DFT results

Crystal, Symmetry, Case, Theory, Remark, Result
amorphous InGaZnO4, -, "In atom (bonded to 5 O; to 6 O without the defect; 2.57 Å from the defect) at an O vacancy (charge 0; the missing O was bonded to 3 In and 1 Ga; nearest metals Ga at 1.8 Å, In at 2.0 Å, In at 2.3 Å, In at 2.6 Å and Ga at 3.6 Å)", r²SCAN, "such values missed their lab check, which had only other elements; a learned potential made the glass; it may ionize in a larger cell; the sign means little, as η is near 1", ¹¹⁵In quadrupole coupling C_Q (eQV_zz/h) -177 MHz; EFG asymmetry parameter η 0.94
"AlMe3 adsorbed on Co(0001), with a full layer of H in fcc hollows", -, "coverage 1.19 × 10¹⁴ cm⁻², molecular state", rev-vdW-DF2, not checked against measurements, adsorption energy relative to ½ Al2Me6 -0.05 eV
regular Si-O bond near the interface of SiO2 on the polar faces of GaN, -, "1.3 Å into the amorphous SiO2 from interface 1, the Ga face, (0001), of GaN against SiO2, total charge 0, reaction: Si-O + HF → Si-F + H-O", RPBE, one path at one site in one model; not checked against measurements, relative energy of the initial state (zero: separated neutral site and HF gas molecule) -0.20 eV; relative energy of the transition state (zero: separated neutral site and HF gas molecule) 1.80 eV; energy of the final state with respect to the neutral site plus free HF -0.39 eV
surface decomposition of AlH3Br* to AlH3* + Br* on the Al termination of Al3Ti(110), -, -, r2SCAN+rVV10//rev-vdW-DF2, the same calculation in rev-vdW-DF2 missed its lab check, E_a from the adsorbed reactant 0.39 eV
Mg-Ge co-doped wurtzite GaN with 25% Mg and 25% Ge on the cation sites, -, "zero external stress, random alloy modelled by one Ga24Mg12Ge12N48 SQS", r²SCAN, the same calculation in r2SCAN+rVV10 missed its lab check, ε_∞ perpendicular to c 5.22; out-of-plane optical dielectric constant (parallel to c) 5.39
Ir(cod)Cp adsorbed on Ir(111), -, "cod: 1,5-cyclooctadiene", optB88-vdW//rev-vdW-DF2, the same calculation in rev-vdW-DF2 missed its lab check, "formation energy (against Ir(cod)Cp(g)) -1.28 eV; formation energy, ΔE_form, using solid Ir, CH4 gas and H2 gas as references 13.04 eV"
"P42/nmc tetragonal HfO2, Sr on 3.12% of cation sites, compensating O vacancies on 1.56% of O sites", -, "zero external stress, random alloy modelled by one Hf31SrO63 SQS", r2SCAN+rVV10, "not checked against measurements; the tetragonal cell is distorted, and is tetragonal only on average; the atoms moved further after the cell was relaxed, which leaves some stress", minimum pseudocubic lattice parameter 5.072 Å; intermediate pseudocubic lattice parameter 5.084 Å; longest edge of the pseudocubic cell 5.181 Å
methyl-functionalized amorphous SiO2 (model of SiOCH) with 2.8 Si-CH3/nm² and 1.4 OH/nm², -, "reaction O-H* + B2H6 → O-BH2* + BH3* + H2 (with further changes of bonds), cell footprint 1.45 nm²", ωB97M-V//r2SCAN+rVV10, r2SCAN+rVV10 missed its lab check on barriers; one patch of a glass that a learned potential made; other bonds change too; the slab may have a lower form, activation barrier from the adsorbed state 1.16 eV; apparent barrier (transition state vs. separated reactants) 0.71 eV
gaseous GaMe(NH2), -, name: amido(methyl)gallium, binary-encounter-Bethe (BEB) theory on Hartree-Fock orbitals with an ωB97M-V threshold, not checked against measurements, "k_ion (Maxwellian electrons, k_BT = 2 eV) 5.1e-16 m³/s; k_ion (Maxwellian electrons, k_BT = 3 eV) 2.9e-15 m³/s; k_ion (Maxwellian electrons, k_BT = 5 eV) 1.5e-14 m³/s; k_ion (Maxwellian electrons, k_BT = 10 eV) 6.7e-14 m³/s"
gas-phase dissociative ionization e⁻ + Co(OMe) → Co⁺ + OCH3 + 2 e⁻, -, -, ωB97M-V//ωB97X-D3(BJ), not checked against measurements; a ground state's spin is unsure; spin-contaminated, thermodynamic threshold (T = 0 K) 10.34 eV
wurtzite GaN with Zn on 4.17% of the cation sites and Ti on 4.17% of the cation sites, -, "stress-free, one quasi-random Ga44Zn2Ti2N48 cell, lowest unconstrained path found for polarization reversal in 48 formula units", HSE06 on r2SCAN+rVV10 geometries, not checked against measurements, switching barrier E_b 108.6 meV per formula unit
an O vacancy near the interface of La-doped HfO2/SiO2 on Si(001), -, "0.2 Å into the amorphous HfO2 from interface 2, the first interface of SiO2 with HfO2, total charge +1, reaction: H in the O vacancy → the vacancy + H on a nearby anion", r²SCAN, one path at one site in one model; only H's modes are counted; not checked against measurements, "ZPE correction to the forward barrier (H) -0.092 eV; zero-point correction to the forward migration or reaction barrier for ²H -0.065 eV; change in reverse barrier height due to zero-point energy, H case -0.140 eV; ΔZPE of the reverse barrier with deuterium -0.099 eV; ΔZPE of reaction for H 0.049 eV; zero-point energy correction to the reaction energy, with deuterium 0.034 eV"
"hydroxylated monoclinic ZrO2(-111), with 4.5 bridging OH per nm²", -, "reaction O-H* + HfCl4 → O-HfCl3* + HCl at a full inhibitor layer of (dimethylamino)trimethylsilane (bound by SiMe3(NMe2) + H* → SiC3H9* + C2H7N; 3.0 per nm²), 1.33 nm² cell, gas at 10 Pa", transition-state theory on r2SCAN+rVV10, "not checked against measurements; a higher saddle may lie on the way; from a constrained structure, not a true saddle; the separated products may be too high; the true top may be higher; with estimated vibrations", "log10 of the net rate per site in s⁻¹ at 150 °C, ignoring competing reactions -20.3; log10 of the net rate per site in s⁻¹ at 250 °C, ignoring competing reactions -15.9; log10 of the net rate per site in s⁻¹ at 350 °C, ignoring competing reactions -13.0"
rutile TiO2 with 1 Ca for Ti and 2 F for O in 8 formula units, -, "lowest arrangement found, stress-free, space group P1", r2SCAN+rVV10, not checked against measurements, O-projected weight of the valence band edge 0.96; Ti contribution to the conduction band minimum 0.94; O contribution to the conduction band minimum 0.05
the Σ83 (735)[11-2] symmetric tilt grain boundary in bcc W, -, -, PBEsol + SOC + Landauer transport, the same calculation in r2SCAN missed its lab check, areal resistance 1.44 fΩ m²; average electron reflection coefficient 52.9 %; Landauer G/A 0.3669 ×10¹⁵ S/m²
aqueous [Ce(C3H2O4)(H2O)8]⁺, -, "tricapped trigonal prismatic, doublet, ligand bound by 1 carboxyl O; ligand, in any protonation state: malonate", ωB97M-V/SMD//B3LYP-D4 with 12 explicit outer waters, -, total IAO charge on the outer water molecules 0.10 e
wurtzite AlN with Mg on 8.33% of the cation sites and V on 4.17% of the cation sites, -, "stress-free, one quasi-random Al42Mg4V2N48 cell", r2SCAN+rVV10, -, effective coordination number of Al 4.0; average first-shell bond length of Al 1.889 Å; effective coordination number of Mg 4.0; average first-shell bond length of Mg 2.034 Å; effective coordination number of V 3.9; average first-shell bond length of V 1.816 Å
the gas-phase ion-pair formation e⁻ + Me2S2 → CH3SS⁻ + CH3⁺ + e⁻, -, parent molecule: dimethyl disulfide, B2GP-PLYP-D3(BJ)//ωB97X-D3(BJ), not checked against measurements, thermodynamic threshold (T = 0 K) 10.51 eV
the gas-phase reaction LaCp2(tBu) → LaCp2 + tBu, -, -, a collision-limit estimate on r2SCAN-D4//PBE0-D3(BJ), not checked against measurements, "log10(k∞,max/s⁻¹) at 200 °C -2.4; log10(k∞,max/s⁻¹) at 300 °C 1.4; log10(k∞,max/s⁻¹) at 400 °C 4.2"
bilayer van der Waals heterostructure of SnS2 on GaSe with parallel AbbA CaB stacking, -, "stacking listed bottom to top, anions in uppercase, layers strained to a common in-plane lattice constant", r2SCAN+rVV10, not checked against measurements, energy measured from the AbbA BcA stacking sequence 5.45 meV per unit cell; vertical distance between the nearest atomic planes of adjacent layers 3.193 Å; electrostatic potential of the top vacuum region relative to the bottom one -29.4 mV; ω_shear (rigid layers) 15.2 cm⁻¹; ω_LBM (rigid layers) 27.9 cm⁻¹; electron transfer between the layers (positive when the upper layer gains electrons) 1.07 ×10¹² cm⁻²
bare ruthenium(0001), -, "reaction Hf(NEtMe)4 → Hf(NEtMe)3* + NEtMe* (Hf(NEtMe)4 = tetrakis(ethylmethylamido)hafnium) at a full inhibitor layer of bis(dimethylamino)dimethylsilane (bound by SiMe2(NMe2)2 → SiC6H17N2* + ½ H2; 1.9 per nm²), cell footprint 1.57 nm²", r2SCAN+rVV10, "not checked against measurements; a product has no bond to the surface, and might desorb; other bonds change too; the inhibitors move aside, over an unknown barrier", "ΔE, separated reactants → adsorbed products 1.35 eV"
an isolated pair of neutral Li and Sb atoms, -, "lowest electronic state found, head-on collision, by centre-of-mass energy", scalar-relativistic Hartree-Fock, not checked against measurements, distance of closest approach r_0 at E = 1000 eV 0.335 Å; distance of closest approach r_0 at E = 3000 eV 0.2022 Å
the aqueous cleavage of the Si-O bond of Si(CH3)3-OSi(OH)3 (a cluster model of a silylated oxide or low-k film) by H2O2 (keeping its O-O bond), -, "3 further explicit waters, etchant at 1 mol/L, associative path", PBE0-D3(BJ)/SMD//B3LYP-D4, this method missed its lab check, activation free energy at 25 °C (largest rise from the reactants or any earlier minimum) 138.1 kJ mol⁻¹; log10 of the per-bond transition state theory rate in s⁻¹ at 25 °C in 1 M etchant -11.4
benzotriazole adsorbed on bare Cu(111), -, "coverage 1.14 × 10¹⁴ cm⁻², molecular state", r2SCAN+rVV10, -, slab deformation energy 0.11 eV; energy cost of distorting the adsorbate from its free geometry to its adsorbed geometry 0.06 eV; interaction energy of the deformed adsorbate and surface -1.28 eV; change in nonlocal dispersion energy on adsorption -0.53 eV
interstitial H near the interface of amorphous HfO2 on amorphous SiO2, -, "3.8 Å into the amorphous HfO2 from interface 1, bonded to 1 O at charge +1, bonded to 3 Hf at charge -1", TASK, one site in one model; the same calculation in HSE06 missed its lab check, "trap energy E_T − E_V for the +1/-1 transition, with respect to the a-HfO2 valence band 3.38 eV"
reaction of Rh(acac)2* with O* to form Rh(CH3C(O)CHC(CH2)O)(acac)* and OH* on the Rh(211) surface, -, acac: acetylacetonate, rev-vdW-DF2, "the barrier may be too low, as DFT didn't follow the whole path", "C–H distance in the transition state, breaking bond 1.50 Å; d_TS(H-O), forming bond 1.15 Å; absolute value of the transition-state imaginary frequency, frozen slab 929 cm⁻¹; net Bader charge of the adsorbate at the transition state -1.30 e; zero-point vibrational energy correction to the forward reaction barrier -0.14 eV"
gaseous c-Si6H12, -, name: cyclohexasilane, ωB97M-V//ωB97X-D3(BJ), -, Si 3p contribution to the orbital occupied by the extra electron at the optimized anion geometry 52 %; Si 3s contribution to the orbital occupied by the extra electron at the optimized anion geometry 25 %; H 1s contribution to the orbital occupied by the extra electron at the optimized anion geometry 16 %; portion of the geometry-optimised anion's extra-electron orbital falling outside the shells occupied in the free atoms 7 %; root-mean-square radius of the excess electron's orbital at the optimized anion geometry 2.8 Å
c-Si, -, "point defect Nb_i, charge +2, spin 3/2, about Td symmetry, nucleus: Si with 4 Si at 2.34 to 2.44 Å and 1 Nb at 2.49 Å, 2.49 Å from the atom with the most spin, mean of 4 alike", r2SCAN on HSE06 geometries, sensitive to the k-mesh; the isotropic part lacks core polarization, ²⁹Si a_iso 11.2 MHz; axial component b of the ²⁹Si hyperfine tensor (A∥ = a + 2b) 0.01 MHz
[Al(C6H4O2)2(H2O)2]− in water, -, "octahedral, singlet, ligand bound by 4 phenolic O; ligand, in any protonation state: catecholate", ωB97M-V/SMD//B3LYP-D4 with no outer waters, -, Wiberg bond order from Al to the ligand's phenolic O 0.45; Al–OH₂ bond order (Wiberg) 0.29
YOsB2, Pnma, "r2SCAN structure, axes b < a < c", r²SCAN, -, ballistic conductance per unit area across the (111) plane 0.231 ×10¹⁵ S/m²
gas-phase dissociative electron attachment e⁻ + SiH2(OMe2) → SiH(OMe2)⁻ (as loosely held pieces) + H, -, -, r2SCAN-D4//ωB97X-D3(BJ), not checked against measurements, thermodynamic threshold (T = 0 K) 2.35 eV
Cu3Au-type Ir3Zr, -, -, r²SCAN, not checked against measurements, electron-phonon coupling parameter 0.320; transport electron-phonon coupling constant λ_tr 0.323; ω_ln (log-averaged phonon frequency) 16.9 meV